Calculated properties

crystal; symmetry; case; method; remark; result; measured
CsHgScTe3; Cmcm; (010) surface; band alignment in G0W0 (on r2SCAN's bands); about 1.8 eV more on a face of like energy; "G₀W₀ ionisation potential (IP) 3.21 eV; EA (G0W0, most stable surface) 1.31 eV"; -
Li1 Na1 Te1; Pnma, No. 62; (100) facet; band alignment in G0W0 (on r2SCAN's bands); about 0.9 eV more on a face of like energy; "G₀W₀ ionisation potential (IP) 4.74 eV; EA (G0W0, most stable surface) 0.55 eV"; -
Ga2 Ge1 Mg1 N4; Pmn2₁, No. 31; (210) facet; band alignment in G0W0 (on r2SCAN's bands); -; "G₀W₀ ionisation potential (IP) 7.04 eV; G0W0 electron affinity 3.03 eV"; -
chalcopyrite BeSiAs2; I-42d; (110) surface; band alignment in G0W0 (on r2SCAN's bands); -; "G₀W₀ ionisation potential (IP) 6.10 eV; EA (G0W0, most stable surface) 4.19 eV"; -
Sr2MgWO6; I4/m; (110) surface; band alignment in G0W0 (on r2SCAN's bands); from the mean of two faces 1.6 eV apart; "G₀W₀ ionisation potential (IP) 6.84 eV; G0W0 electron affinity 1.75 eV"; -
Al1 As1 O3; R-3, No. 148; (0001) facet; band alignment in G0W0 (on r2SCAN's bands); -; "G₀W₀ ionisation potential (IP) 7.62 eV; EA (G0W0, most stable surface) 1.13 eV"; -
Ca3 O7 Ti2; I4/mmm, No. 139; (001) facet; band alignment in G0W0 (on r2SCAN's bands); "about 0.6 eV more on a face of like energy; the crystal distorts in a learned potential"; "G₀W₀ ionisation potential (IP) 5.78 eV; G0W0 electron affinity 1.87 eV"; -
Ag1 Ga3 P2 Te2; P-4m2, No. 115; (001) facet; band alignment in G0W0 (on r2SCAN's bands); -; "G₀W₀ ionisation potential (IP) 4.72 eV; EA (G0W0, most stable surface) 3.56 eV"; -
I1 Tl1; Cmcm, No. 63; (010) facet; band alignment in G0W0 (on r2SCAN's bands); about 0.3 eV more on a face of like energy; "G₀W₀ ionisation potential (IP) 6.23 eV; EA (G0W0, most stable surface) 2.98 eV"; I1 Tl1 (Cmcm): ionisation energy = 5.6 eV (photoelectric emission), electron affinity = 3 eV (p-type)
orthorhombic InS; -; (101) facet; band alignment in G0W0 (on r2SCAN's bands); -; "G₀W₀ ionisation potential (IP) 5.90 eV; G0W0 electron affinity 4.23 eV; conduction-band margin for H₂ generation at pH 7 from one-shot GW -0.20 eV; depth of the G₀W₀ valence band maximum below the water oxidation level at pH 7 0.65 eV; lower of the G0W0 driving forces for HER and OER on the most stable facet at pH 7 -0.20 eV"; -
Cl1 Mo1 O4 Sm1; C2/m, No. 12; (001) facet; band alignment in G0W0 (on r2SCAN's bands); 4f levels left out; "G₀W₀ ionisation potential (IP) 9.91 eV; G0W0 electron affinity 4.35 eV; conduction-band margin for H₂ generation at pH 7 from one-shot GW -0.33 eV; depth of the G₀W₀ valence band maximum below the water oxidation level at pH 7 4.65 eV; lower of the G0W0 driving forces for HER and OER on the most stable facet at pH 7 -0.33 eV"; -
In1 Sc1 Te3; Cmc2₁, No. 36; (010) facet; band alignment in G0W0 (on r2SCAN's bands); -; "G₀W₀ ionisation potential (IP) 5.99 eV; EA (G0W0, most stable surface) 4.65 eV"; -